Calculated properties

[r2SCAN] Gd1.5Y1.5GaO6 (space group Cmc21, no. 36), configurationally random alloy: volume = 13.6 Å3/atom
[r2SCAN+U] tetragonal Ca2NiO4 (space group I4/mmm, no. 139): volume = 11.4 Å3/atom
[r2SCAN] ErP (space group Fm-3m): volume = 22.0 Å3/atom
[r2SCAN+rVV10] trigonal NiBi2 (space group P-3m1, no. 164): volume = 24.4 Å3/atom
[r2SCAN+rVV10] TaI2Cl3 (space group P-1): volume = 32.3 Å3/atom
[r2SCAN] triclinic Ca2FeRhO6 (space group P-1, no. 2): volume = 11.1 Å3/atom
[r2SCAN+U] Ni0.5Fe0.5MoO4 (space group P2/c, no. 13), configurationally random alloy (remark: The cell didn't keep the structure that is given, since the atoms of one kind of site moved 0.09 Å together, so its values are those of a distorted form): volume = 10.9 Å3/atom
[r2SCAN] RuAl0.233Hf0.767 (space group Pm-3m, no. 221), configurationally random alloy: volume = 16.1 Å3/atom
[r2SCAN] trigonal TmAcWO6 (space group P312, no. 149): volume = 15.2 Å3/atom
[r2SCAN] Zr5Ag0.714Al0.286Sb3 (space group P63/mcm, no. 193), configurationally random alloy: volume = 21.4 Å3/atom
[r2SCAN] zinc-blende cobalt mononitride: volume = 9.6 Å3/atom
[r2SCAN] Ti2Ga0.5Sn0.5C (space group P63/mmc, no. 194), configurationally random alloy: volume = 14.2 Å3/atom